Calculated properties

hybrid DFT (HSE06) predicts that a neutral I vacancy defect (site 1 of 3) in La6Ge3I5 [P-1, triclinic] (28-atom simulation cell, with respect to the elemental phases) (remark: doubtful: it includes the strain energy of another functional's geometry) has an E_form of 3.6 eV. SevenNet-0 (machine-learned potential) gives a neutral Cs vacancy defect (10-fold site) in Cs3MnCl5 [I4/mcm, tetragonal] (36-atom simulation cell, with respect to the elemental phases) an E_form of 3.1 eV. MACE-MPA-0 (machine-learned potential) gives a neutral Cs vacancy defect in CsGeBrI2 [P1, triclinic] (30-atom simulation cell, with respect to the elemental phases) an E_form of 3.1 eV. DFT (r2SCAN) predicts that a neutral Sn-on-Zr antisite in Hf2Zr2SnS10 [P-1, triclinic] (30-atom simulation cell, with respect to the elemental phases) (remark: doubtful: it includes the strain energy of another functional's geometry) has an E_form of 4.1 eV. DFT-PBEsol predicts that a neutral interstitial O atom in MnCoPd6 [P4/mmm, tetragonal] (32-atom simulation cell, with respect to the elemental phases) has an E_form of 0.4 eV. SevenNet-0 (machine-learned potential) gives a neutral H interstitial in Y3InO [P63/mmc] (30-atom cell, from the pure elements) an E_form of -1.0 eV. hybrid DFT (HSE06) predicts that a neutral S vacancy defect (site 6 of 6) in Li2In2SiS6 [Cc, monoclinic] (44-atom simulation cell, with respect to the elemental phases) has an E_form of 2.4 eV. DFT (r2SCAN) gives a neutral vanadium interstitial in MgSc2VO6 [P1, triclinic] (30-atom simulation cell, with respect to the elemental phases) an E_form of -0.3 eV.